1. zinc-blende carborundum, Mn dopant on a C site, charge state +2, 3 unpaired electrons, off-site Mn resembling a vacancy-interstitial pair: r2SCAN meta-GGA d(Mn–C) for the 3 closest C neighboring Mn or its starting site 2.08 Å, longitudinal force constant between Mn and each of the 3 nearest C atoms neighboring it or its starting site 6.5 eV/Å², d(Mn–Si) for the 3 closest Si neighboring Mn or its starting site 2.20 Å, longitudinal force constant between Mn and each of the 3 nearest Si atoms neighboring it or its starting site 12.3 eV/Å², distance r(Mn–Si) to the 4th nearest Si (counting atoms neighbouring Mn or its site before relaxation) 3.39 Å, longitudinal spring constant between manganese and its 4th nearest silicon atom among the neighbors of its relaxed and initial positions -1.2 eV/Å²